{"compound": "KAgRuCl6", "space_group": "P312", "system": "neutral He interstitial, 27-atom cell, from the pure elements", "method": "LDA", "remark": "doubtful: it includes the strain energy of another functional's geometry", "E_form [eV]": 0.00}
{"compound": "MgSc2RuC", "space_group": "P4/mmm, #123", "system": "neutral Mg vacancy (V_Mg), 30-site supercell, all Δμ = 0 relative to the elemental phases", "method": "r2SCAN+SOC", "remark": "doubtful: it includes the strain energy of another functional's geometry", "E_form [eV]": 1.31}
{"compound": "In2Ga2Se3Te", "system": "neutral Ga vacancy (next to 1 In, 1 Se and 2 Te) in a sheet, 32-atom cell, from the pure elements", "method": "r2SCAN", "E_form [eV]": 2.37}
{"compound": "V3O7", "space_group": "Pmmn", "system": "neutral O vacancy (site 1 of 3), 40-atom cell, O-rich", "method": "r2SCAN+D3(BJ)", "E_form [eV]": 2.56}